[GW (G0W0 from HSE06)] NaLiTeO4 (I-4): calculated lowest direct bandgap = 7.129 eV